Simulation summary

r²SCAN gives La4 O13 Pb1 Si3 (P6₃, #173) a G of 53 GPa and a Young's modulus of elasticity of 140 GPa.
r²SCAN gives As2 Hf3 Ru3 Si1 (P-62m, #189) a G of 94 GPa and a Young's modulus of elasticity of 246 GPa.
r²SCAN predicts that Co3PtSi4 (R3) has a G of 87 GPa and a Young's modulus of elasticity of 233 GPa.
r²SCAN+rVV10 gives Cs1 F8 O1 P1 (P2₁/c, #14) a G of 4 GPa and a Young's modulus of elasticity of 12 GPa.